Computed values

With rigid-ion Morse (force field), we obtain for ordered Mg₂Zr₀.₅Ti₀.₅O₄ in P-1, No. 2 an aggregate shear-wave velocity VS of 3.512 km s⁻¹ and a ΘD (elastic) of 507.3 K. With LDA, we obtain for BaSr₂AlO in P4/mmm, No. 123 a density of electronic states g(E) within roughly 0.4 eV on either side of the Fermi level of 0.656 states/eV per atom.